DFT results

clean bixbyite In2O3(111) surface, Mo atom (in ClMoO2; bonded to 2 O and Cl, and to O of the surface) of reacted MoO2Cl2 (split into ClMoO2 (on In and O) and Cl (on In)), coverage 0.56 per nm² / PBEsol ΔSCF on r2SCAN+rVV10 geometries (remark: its lab check passed, but had no case like this; its calibration, in a metal, may not carry over; other products may be lower; less sure, as electrons probably drifted into a level that the hole pulls down; functionals disagree widely; less sure for a transition metal in a compound) / core-level Mo 3d5/2 binding energy (from the vacuum level of the adsorbate-free surface, calibrated to one measured line) 237.26 eV